Computed values

DFT (r2SCAN) run on Pa2VO6 (C2/m) finished: magnetic moment = 0.0 Bohr magnetons per atom
PBEsol+DMFT at 600 K run on thallium cobalt trichloride (#194) finished: magnetic-ion share of the DOS at whichever edge of that gap has the smaller share = 74 %
DFT-PBE run on Hf₂O₆Th (#136) finished: magnetic moment = 0.0 Bohr magnetons per atom
DFT (r2SCAN) run on Hf3Ta3Rh8B6 (Pm-3m), (100) surface finished: E_surf = 0.3 J/m^2
DFT-PBE run on B₄CuSc (#65) finished: cell volume per atom = 9 Å^3/atom
DFT (r2SCAN) run on FeGeMn₂ (#216) finished: cell volume per atom = 13 Å^3/atom
DD-r2SCANH with spin-orbit coupling run on K2PdCl4 (P4/mmm) finished: bandgap difference (lowest direct − fundamental, DD-r2SCANH) = 0.00 eV
DFT (r2SCAN) run on BaNi₄S₄ (#65) (remark: the magnetic order is undecided) finished: energetic preference for ferromagnetism over the lowest-lying alternative ordering = 4 meV per magnetic atom